First-principles data

Calculations on O vacancy near the amorphous SiO₂/amorphous InGaZnO₄ interface (4.3 Å into the amorphous InGaZnO4 from interface 2, at a site bonded to 4 Zn) with HISS (remark: one site in one model; a metastable level in HSE06; the glass itself may hold the carrier; includes a wider rearrangement of the stack; the same calculation in HSE06 missed its lab check) yield a transition level above valence band of amorphous InGaZnO4 (+1/0) of 3.00 eV.